First-principles data

HSE06 predicts that a neutral vacancy on the carbon sublattice (V<sub>C</sub>) (site 5 of 7) in Hf<sub>3</sub>Ta<sub>4</sub>C<sub>7</sub> (P1) (supercell size: 42 atoms, reference: pure elements) (remark: doubtful: it includes the strain energy of another functional's geometry) has a formation energy of 1.28 eV. TASK gives BeCu<sub>2</sub>Cl<sub>4</sub> (I-42m) a computed bandgap of 3.70 eV.